{"formula": "C", "sg": "Fd-3m", "case": "Au on a lattice site (Au_C), defect charge -1, spin magnetic moment 2 μB", "xc": "PBEsol", "remark": "rough, as its spin state depends on the k-points", "d(Au–C) to the closest C atom [Å]": 1.88, "bond-stretching force constant k between Au and its nearest C neighbor [eV/Å²]": 28.4, "Au–C distance (2nd to 4th nearest C atoms) [Å]": 1.90, "k_stretch(Au–C) for the 2nd–4th closest C atoms to Au [eV/Å²]": 24.4}
{"formula": "3C-SiC", "sg": "F-43m", "case": "interstitial Au, charge +1", "xc": "PBEsol", "remark": "from a small supercell, whose images affect the defect strongly", "d(Au–C) for the 2 closest C atoms [Å]": 2.04, "force constant k of the Au–C stretch (2 nearest C atoms) [eV/Å²]": 14.1, "d(Au–Si) to the closest Si atom [Å]": 2.26, "bond-stretching force constant k between Au and its nearest Si neighbor [eV/Å²]": 12.2, "interatomic distance r(Au–C) to the 3rd through 4th closest C atoms [Å]": 2.38, "Au–C bond-stretching force constant k (3rd–4th closest C atoms) [eV/Å²]": 2.7}